Within r2SCAN+rVV10, monoclinic RbScGeSe₃ (space group P2₁/m, #11) is found to have an average Bader volume of Rb of 27.8 Å³, an average Bader volume of Sc of 10.7 Å³, an average Bader volume of Ge of 18.8 Å³ and an average Bader volume of Se of 35.5 Å³.

Within DFT (r2SCAN), CaMgAgGa2 (space group I-4m2) is found to have an average Bader volume of Ca of 15.0 Å³, an average Bader volume of Mg of 7.0 Å³, an average Bader volume of Ag of 27.2 Å³ and an average Bader volume of Ga of 27.8 Å³.

Within DFT (r2SCAN), tetragonal Hf₅SnGe₂ (space group I4/mcm, #140) is found to have an average Bader volume of Hf of 17.2 Å³, an average Bader volume of Sn of 28.7 Å³ and an average Bader volume of Ge of 22.3 Å³.

tetragonal LaRuAsO (space group P4/nmm, #129) was studied in DFT (r2SCAN), where its average Bader volume of La equals 19.5 Å³, its average Bader volume of Ru equals 18.3 Å³, its average Bader volume of As equals 21.6 Å³ and its average Bader volume of O equals 13.5 Å³.

Within DFT (r2SCAN), triclinic Cu₅Ga₄ (space group P1̄, #2) is found to have an average Bader volume of Cu of 12.5 Å³ and an average Bader volume of Ga of 13.8 Å³.

Within DFT (r2SCAN), monoclinic FeRuPt₆ (space group C2/m, #12) is found to have an average Bader volume of Fe of 9.6 Å³, an average Bader volume of Ru of 13.2 Å³ and an average Bader volume of Pt of 16.0 Å³.

Pd6Au2B (space group Fm-3m) was studied in DFT (r2SCAN), where its average Bader volume of Pd equals 15.2 Å³, its average Bader volume of Au equals 18.2 Å³ and its average Bader volume of B equals 5.4 Å³.

YSc2Pd4Ga (space group R-3m) was studied in DFT (r2SCAN), where its average Bader volume of Y equals 15.3 Å³, its average Bader volume of Sc equals 10.8 Å³, its average Bader volume of Pd equals 23.3 Å³ and its average Bader volume of Ga equals 14.5 Å³.

monoclinic Co₃RhTe₈ (space group C2/m, #12) was studied in r2SCAN+rVV10, where its average Bader volume of Co equals 12.2 Å³, its average Bader volume of Rh equals 17.6 Å³ and its average Bader volume of Te equals 27.6 Å³.

Within DFT (r2SCAN), tetragonal Cs₂SrV₄O₁₂ (space group P4/mmm, #123) is found to have an average Bader volume of Cs of 33.7 Å³, an average Bader volume of Sr of 17.0 Å³, an average Bader volume of V of 7.9 Å³ and an average Bader volume of O of 17.8 Å³.

tetragonal HgBeTe₂ (space group I4̄2d, #122) was studied in r2SCAN+rVV10, where its average Bader volume of Hg equals 28.2 Å³, its average Bader volume of Be equals 3.1 Å³ and its average Bader volume of Te equals 39.8 Å³.

Within r2SCAN+rVV10, orthorhombic Ba₃Pt (space group Cmmm, #65) is found to have an average Bader volume of Ba of 51.5 Å³ and an average Bader volume of Pt of 45.7 Å³.

triclinic SrPbSn₂Cl₈ (space group P1̄, #2) was studied in r2SCAN+rVV10, where its average Bader volume of Sr equals 19.4 Å³, its average Bader volume of Pb equals 24.9 Å³, its average Bader volume of Sn equals 24.8 Å³ and its average Bader volume of Cl equals 33.6 Å³.

Within DFT (r2SCAN), Y5Pt2Bi (space group I4/mcm) is found to have an average Bader volume of Y of 18.6 Å³, an average Bader volume of Pt of 34.9 Å³ and an average Bader volume of Bi of 45.4 Å³.

Within DFT (r2SCAN), rhombohedral BaLaPt₂ (space group R3̄m, #166) is found to have an average Bader volume of Ba of 26.7 Å³, an average Bader volume of La of 21.8 Å³ and an average Bader volume of Pt of 35.0 Å³.

Within DFT (r2SCAN), V4CoRu5 (space group P4/mmm) is found to have an average Bader volume of V of 9.1 Å³, an average Bader volume of Co of 11.0 Å³ and an average Bader volume of Ru of 17.1 Å³.

Within r2SCAN+rVV10, triclinic C₉H₁₄F₅PSe (space group P1̄, #2) is found to have an average Bader volume of C of 8.7 Å³, an average Bader volume of H of 6.7 Å³, an average Bader volume of P of 9.2 Å³, an average Bader volume of Se of 38.6 Å³ and an average Bader volume of F of 14.7 Å³.

Within DFT (r2SCAN), triclinic lanthanum tantalum oxynitride (LaTaON₂) (space group P1, #1) is found to have an average Bader volume of La of 18.1 Å³, an average Bader volume of Ta of 9.5 Å³, an average Bader volume of O of 12.4 Å³ and an average Bader volume of N of 13.3 Å³.

rhombohedral HfZr₃Sb₄ (space group R3, #146) was studied in DFT (r2SCAN), where its average Bader volume of Hf equals 17.1 Å³, its average Bader volume of Zr equals 16.6 Å³ and its average Bader volume of Sb equals 28.6 Å³.

tetragonal Sc₂CoCu (space group P4/mmm, #123) was studied in DFT (r2SCAN), where its average Bader volume of Sc equals 11.2 Å³, its average Bader volume of Co equals 21.6 Å³ and its average Bader volume of Cu equals 21.4 Å³.

rhombohedral Sc₄Cu₃Ga (space group R3̄m, #166) was studied in DFT (r2SCAN), where its average Bader volume of Sc equals 11.7 Å³, its average Bader volume of Cu equals 22.4 Å³ and its average Bader volume of Ga equals 25.2 Å³.

orthorhombic NbNi₂B₂ (space group Cmc2₁, #36) was studied in DFT (r2SCAN), where its average Bader volume of Nb equals 11.9 Å³, its average Bader volume of Ni equals 10.1 Å³ and its average Bader volume of B equals 8.2 Å³.

Within DFT (r2SCAN), FrP2IO8 (space group C2/m) is found to have an average Bader volume of Fr of 41.6 Å³, an average Bader volume of P of 3.0 Å³, an average Bader volume of I of 12.6 Å³ and an average Bader volume of O of 16.6 Å³.

Within DFT (r2SCAN), orthorhombic Sc₇Pd₂Se₂ (space group Imm2, #44) is found to have an average Bader volume of Sc of 13.9 Å³, an average Bader volume of Pd of 35.5 Å³ and an average Bader volume of Se of 29.6 Å³.